Calculated properties

| Crystal | Symmetry | Method | Remark | net magnetization [μ_B/atom] |
|---|---|---|---|---|
| Al6Au5O12 | P-62m | r²SCAN | - | 0.0 |
| RuC2O2I2 | C2/c | r²SCAN+rVV10 | - | 0.0 |
| TiHf8Li18N18 | P-3m1 | r²SCANh | - | 0.0 |
| Rb6NaLa3Th2O12 | Pnnm | r²SCAN | - | 0.0 |
| AlTi2GeSi2 | Amm2 | r²SCAN | - | 0.0 |
| Pd24Dy4LiNa3O32 | Imm2 | HSE | 4f moments left out | 0.0 |
| NaCl-type promethium mononitride | - | r²SCAN | 4f moments left out | 0.0 |
| Hf3TeSe | P4/mmm | r²SCAN+rVV10 | - | 0.0 |
| Al7Rh5Sc | Imm2 | GGA-PBEsol | - | 0.0 |
| AlMg2LiTeSe2S | R-3m | r²SCAN | - | 0.0 |
| Hf6Ge7Se7 | I4/mmm | r²SCAN+rVV10 | - | 0.0 |
| Sn3GaCuMgAs6 | P21 | r²SCAN+rVV10 | - | 0.0 |